crystal  space group  system  theory  remark  result
tetragonal Mg$_4$S$_2$SeTe  P$\bar{4}$m2  -  r2SCAN  -  mean atomic volume 25.9 Å3/atom
Na3MnO4  I-42m  -  SevenNet-0+D3(BJ) (machine-learned potential)  -  mean atomic volume 13.3 Å3/atom
ScFe2Ga4  I4/mmm  at 4 GPa  r2SCAN  -  net magnetic moment μ 0.64 μ_B/atom
tetragonal SrAuP (strontium gold phosphide)  I$\bar{4}$m2  -  r2SCAN  without LO-TO splitting  ω$_{max}$(Γ) 300 1/cm